| Compound | Symmetry | Case | Functional | Remark | Result |
|---|---|---|---|---|---|
| [NbF5(H2O)2] in water | - | singlet complex with a pentagonal-bipyramidal structure | B3LYP-D4/C-PCM with 12 explicit outer waters | - | average Nb–F bond length 1.944 Å; average Nb–OH₂ bond length 2.135 Å; number of hydrogen bonds accepted from the solute by outer-shell water molecules 4; count of accepted hydrogen bonds from outer-sphere water 4 |
| N-incorporated SiO2 on the polar surfaces of 4H-SiC | - | C atom (bonded to 1 C at 1.69 Å and 3 Si at 1.91 to 1.96 Å; bonded to the added C; 6.3 Å into the 4H-SiC from the interface at the Si face (0001) of 4H-SiC) at C on Si's site (charge 0; 5.8 Å into the 4H-SiC from the interface at the Si face (0001) of 4H-SiC) in a stack | HSE06 ΔSCF | atoms' shifts narrowly missed their lab check; one small model of the interface | C 1s core-level shift relative to the mean binding energy inside defect-free 4H-SiC 0.67 eV |
| gas-phase reaction Ti(N(CH3)2)3Cp → Ti(N(CH3)2)3 + Cp | - | - | a collision-limit estimate on ωB97M-V//PBE0-D3(BJ) with Lindemann falloff | not checked against measurements; unsure, as CCSD(T) disagrees | log10 of the upper limit to the rate constant in s⁻¹ at 300 °C in 100 Pa of N2 -8.6 |
| heavily tin-doped 3C-SiC (F-43m) with 1.56% carbon-site substitution (7.6×10²⁰ cm⁻³) | - | periodically repeated neutral impurity with -43m point symmetry, at the pure host's r2SCAN lattice constants | DFT-r2SCAN | not checked against measurements | average distance from Sn to its nearest neighbors 2.270 Å; off-site displacement of the tin atom 0.00 Å; average nearest-neighbor distance of the replaced atom in the undoped crystal 1.887 Å |
| bare Ru(0001) | - | Cl atom (in Cl2Si; bonded to Si) of reacted SiHCl3 (split into Cl2Si (on Ru), H (on Ru) and Cl (on Ru)), coverage 0.99 per nm² | r²SCAN ΔSCF on r²SCAN+rVV10 geometries | its lab check passed, but had no case like this; other products may be lower | Cl 2p3/2 core-electron binding energy (CEBE) from EF on a scale anchored to one measured line 198.86 eV |
| amorphous Al2O3 surface bearing 7.2 OH groups per nm² | - | reaction [CH3O3S]* + Mo(CO)6 → [CH3O3S]Mo(CO)5* + CO at a full inhibitor layer of methanesulfonic acid (bound by MeSO3H + OH* → CH3SO3* + H2O; 3.6 per nm²), less one molecule per cell,, 1.11 nm² supercell, gas pressure 10 Pa | transition-state theory on ωB97M-V//r²SCAN+rVV10 | not checked against measurements; one patch of a glass that a learned potential made; the slab has a lower form; with estimated vibrations | log₁₀ of the net reaction rate per surface site (s⁻¹) at 150 °C, side reactions ignored -8.2; log₁₀ of the net reaction rate per surface site (s⁻¹) at 250 °C, side reactions ignored -6.5; log₁₀ of the net reaction rate per surface site (s⁻¹) at 350 °C, side reactions ignored -5.4 |
| a-SiN:H ([H] = 20 at.%, cell composition Si44N62H26) | - | one N2 molecule, bottleneck aperture in one simulation box, ringed by 7 Si and 7 N atoms, centered 1.82 Å from the closest atom of the empty glass, 2.21 Å N-to-H closest contact | r²SCAN on r²SCAN+rVV10 geometries | not checked against measurements; the glass is a bond-switching model; for the intact gas, which may also react with the glass | bottleneck energy of the easiest permeation path through the glass, relative to the permeant in vacuum 3.22 eV; Ea for diffusion (highest transition state on the easiest route through the glass vs. the most stable site) 2.49 eV |
| Ta_W defect in a free-standing 2H-WSe2 monolayer | - | - | DFT-HSE06 | depends on the cell's size; a lower bound, as the guest's own compounds aren't counted; not checked against measurements | formation energy of the neutral defect under W-rich conditions, with μ_Ta referenced to bcc Ta -0.70 eV; formation energy of the neutral defect under Se-rich conditions, with μ_Ta referenced to bcc Ta -2.64 eV |
| P at the Cu(111)/3C-SiC(111) coincidence interface with Si-terminated SiC | - | one solute atom per 0.72 nm², with SiC strained -1.4% and -1.4% to fit a 13:9 surface-cell match at 13.9° rotation | RPBE | the same calculation in r2SCAN missed its lab check; an idealized interface, with no sites tried inside the SiC; the conductor would break within itself first | Rice-Wang embrittlement energy per solute atom, signed negative for embrittlers and positive for cohesion enhancers, solute ending up on the Cu fracture surface 0.04 eV |
| dissociation of adsorbed SiBr2Cl2 into adsorbed SiBr2Cl and Cl on Si/Ti-terminated C54 TiSi2(131) (a < b < c setting) | - | - | harmonic transition-state theory on optB88-vdW//rev-vdW-DF2 | the same calculation in rev-vdW-DF2 missed its lab check on barriers; it probably has a faster way to split | log10 of the rate constant of the forward reaction in s⁻¹ at 200 °C 13.0; log10 of the rate constant of the forward reaction in s⁻¹ at 300 °C 13.1; log10 of the rate constant of the forward reaction in s⁻¹ at 400 °C 13.1; log10(k_rev/s⁻¹) at 300 °C, per site at unit coverages -11.6; log10 of the fraction of gas-phase collisions with the surface that lead to reaction at 300 °C 0.0 |
| gaseous TiEtCl | - | name: chloro(ethyl)titanium | B2GP-PLYP-D3(BJ)//ωB97X-D3(BJ) | not checked against measurements | IE_ad 6.80 eV |
| HfRhSn | P-62m, No. 189 | crystal structure from r2SCAN | LAK | - | Sharvin conductance per unit area through the (0001) plane 0.497 ×10¹⁵ S/m²; Sharvin conductance per unit area through the (10-10) plane 0.0580 ×10¹⁵ S/m²; Sharvin conductance per unit area through the (11-20) plane 0.0569 ×10¹⁵ S/m²; Sharvin conductance per unit area through the (10-11) plane 0.432 ×10¹⁵ S/m² |
| MoO2Cl2 adsorbed on Si(111), with one H on each top Si atom | - | coverage 0.87 per nm², intact | HSE06-D3//r²SCAN+rVV10 | not checked against measurements; at best metastable, as a reacted form is lower in r2SCAN+rVV10 | adsorption energy, defined as E(adsorbate/surface) − E(surface) − E(free adsorbate) -0.50 eV |
| amorphous SiO2 with 4.1 OH per nm² | - | reaction O-H* + Mo(cht)(CO)3 → O-Mo(CO)3(cht·H)* (Mo(cht)(CO)3 = tricarbonyl(cycloheptatriene)molybdenum) at a full inhibitor layer of bis(dimethylamino)dimethylsilane (bound by SiMe2(NMe2)2 + H* → SiC4H12N* + C2H7N; 2.1 per nm²), 1.45 nm² cell | optB88-vdW//r²SCAN+rVV10 | not checked against measurements; one patch of a glass that a learned potential made; the slab has a lower form | apparent activation energy relative to the separated reactants 0.66 eV; reaction barrier from the adsorbed state 1.75 eV; inhibitor-induced shift in transition-state energy (inhibited minus uninhibited surface, each at its best site) 0.92 eV; ΔEr for forming the adsorbed products from the non-interacting reactants 0.02 eV |
| Ni at the Σ11 (113)[1-10] STGB of Rh (fcc) | - | sitting substitutionally on Rh positions, solute excess counted as 1.19 solute atoms per nm² | DFT-r2SCAN | the functionals differ on the solute's moment | magnetic moment of the Ni solute 0.84 Bohr magnetons |
| reaction Al(CH3)3* → Al(CH3)2* + CH3* on Al-terminated RuAl(100) precovered with 2.5 acac per nm² | - | 1.61 nm² cell, acac: acetylacetonate | harmonic transition-state theory on RPBE//rev-vdW-DF2 | may be too fast, as any rise to the separated fragments isn't counted | log10 γ (reaction probability per gas-phase collision with the surface, no blocking by the layer, 300 °C) -22.8 |
| asymmetric 48.9° grain boundary (1 -4 0)/(-10 -2 7) (Σ51) in bcc W | - | - | r²SCAN + Landauer transport | this method missed its lab check | area-specific resistance 1.66 fΩ m²; mean electron reflectance with the (1 -4 0) grain as the incident side 59.8 %; mean electron reflectance with the (-10 -2 7) grain as the incident side 57.3 %; Landauer conductance per unit area 0.3517 ×10¹⁵ S/m² |
| substitutional Cl on the O site in amorphous In-Zn-O (In:Zn = 2:1) | - | mean of the values at the individual sites | DFT-HSE06 | a learned potential made the glass; not checked against measurements; some sites trap no further electrons; some of its traps are shallow in r2SCAN, and may ionise in a larger cell | (1+/1-) charge transition level below the CBM -1.09 eV |
| ferroelectric orthorhombic phase of HfO2 with 6.25% Ce on cation sites, the dopants filling neighbouring cation layers perpendicular to [010] one after another | - | Hf30Ce2O64 cell at zero stress, coherent polarization reversal via the tetragonal structure | r²SCAN+rVV10 | - | average displacement of the anions with respect to the cations 0.563 Å; Z* of an anion averaged over its travel -1.94 e |
| the aqueous cleavage of the Si-N bond of Si(OH)3-NH2 (a cluster model of silicon nitride) by OH⁻ | - | 4 further explicit waters, etchant at 1 mol/L, associative path | PBE0-D3(BJ)/SMD//B3LYP-D4 | this method missed its lab check; in ωB97M-V/SMD it lies below a neighboring minimum, so is no barrier from that side | G_rel of the 3rd TS (H transfer, T = 25 °C, zero at separated reactants) -1.2 kJ/mol |
| amorphous Si28B6P4O75 (BPSG, 3 B : 2 P : 14 Si) | - | reaction B-O + H2 → B-H + H-O of one molecule with one B-O bond, one site chosen for a low-lying TS, bond length 1.35 Å, attacked B neighbors: 3 O, leaving O neighbors: 1 B + 1 Si, B–O–Si angle: 134° | transition-state theory on r²SCAN+rVV10 | not checked against measurements; the glass is a bond-switching model; may be several orders of magnitude too high; the highest of 2 saddles; the attacked bond doesn't fully break; no tunnelling or back reaction | base-10 logarithm of the unimolecular rate constant in s⁻¹ for reaction of the pre-reactive complex at 25 °C 0.7; log₁₀ of the pseudo-first-order rate constant per bond in s⁻¹, in equilibrium with gas at 1 bar and 25 °C -9.1 |
| Al8Mo3 | C2/m | Al vacancy, cell with β = 101° | RPBE + transition-state theory with r²SCAN vibrations | the same calculation in r2SCAN missed its lab check on diffusion in compounds | base-10 logarithm of the b-axis defect diffusivity in cm²/s at 300 °C -7.9 |
| bond scission of adsorbed CCHCHCCCH2CC that gives CCHCHCCCHCC* and H* on iridium (211) | - | - | rev-vdW-DF2 | not checked against measurements | surface reaction energy ΔE, each adsorbate in its own cell 0.01 eV |
| gas-phase reaction HfCl3(OiPr) → HfCl3(OH) + propene | - | - | ωB97M(2)//PBE0-D3(BJ) | not checked against measurements | enthalpy of activation, ΔH‡, at T = 298 K for one step 232.4 kJ/mol |
| GeAsSe | Pnna, No. 52 | N_Se | G0W0@r²SCAN + r²SCAN+rVV10 relaxation energies | not converged with the cell's size; not checked against measurements | (1+/0) charge transition level above the VBM 0.56 eV; (0/1-) charge transition level above the VBM 0.88 eV |
| metathesis reaction SiH2Cl2 + Zn(C2H5)2 → SiH2ClCH2CH3 + Zn(C2H5)Cl in the gas phase | - | - | PW6B95-D3(BJ)//ωB97X-D3(BJ) | not checked against measurements | enthalpy of the singlet transition state relative to the separated reactants at 298 K 67.2 kJ/mol |
| (100) surface of β-ZrF4 | - | reaction Zr* + 4 F* + H(Me2amd)(g) → Zr vacancy + ZrF3(Me2amd)(g) + HF(g) (Me2amd = N,N'-dimethylacetamidinate) at a top Zr atom (originally bonded to 6 F), 1.54 nm² supercell | r²SCAN+rVV10 | this method missed its lab check on which materials etch | overall ΔE per removed atom 3.75 eV |
| gas-phase dissociation ZnCl(NMe2) → ZnCl + NMe2 | - | - | ωB97M-V//ωB97X-D3(BJ) | not checked against measurements | bond dissociation energy (BDE) at 0 K 2.82 eV |
| SiH3-SiH3 + H3PO4 reaction in water (Si–Si cleavage, cluster model of Si) | - | 3 extra explicit H2O, [etchant] = 1 M, direct route, no adduct | ωB97M-V/SMD//B3LYP-D4 | this method missed its lab check; the change with temperature is unreliable | largest free energy barrier at 80 °C measured from the reactants or any preceding minimum 142.2 kJ/mol; lg(k/s⁻¹) per bond from Eyring theory at 80 °C and c(etchant) = 1 mol/L -8.2; largest free energy barrier at 160 °C measured from the reactants or any preceding minimum 156.4 kJ/mol; lg(k/s⁻¹) per bond from Eyring theory at 160 °C and c(etchant) = 1 mol/L -5.9 |
| metathesis reaction Ga(CH3)3 + TiCl4 → Ga(CH3)2Cl + Ti(CH3)Cl3 in the gas phase | - | - | ωB97X-D3(BJ) | - | singlet TS entropy with respect to the isolated reactants (step 2 of 2, 298 K, 1 bar) -174.5 J/(mol K); zero-point part of the activation enthalpy with respect to the separated reactants in step 2 of the 2-step singlet mechanism 5.4 kJ/mol |
| ZnInGaO4 | R3m, No. 160 | Se_O, ordered model, O site with 1 Ga and 3 Zn nearest neighbors, neutral defect density 1e20 cm⁻³, isotropic average | r²SCAN + T-matrix and Boltzmann transport | this method missed its lab check; the real, disordered material conducts heat much less well | κL (300 K, boundary MFP 20 nm) 4.90 W/(m K); κL (300 K, boundary MFP 100 nm) 7.97 W/(m K); κL (300 K, boundary MFP 1000 nm) 13.1 W/(m K) |
| P42/nmc tetragonal HfO2 containing 6.25% titanium on the metal sites | - | εxx = εyy = -3% referred to the polar phase's (111) plane, this phase's own lowest-energy orientation, one SQS realization, Hf30Ti2O64 | HSE06 on r²SCAN+rVV10 geometries | the same calculation in r2SCAN+rVV10 missed its lab check; the tetragonal cell is distorted, and is tetragonal only on average | relative energy with respect to the ferroelectric Pca2_1 film -53.2 meV per formula unit |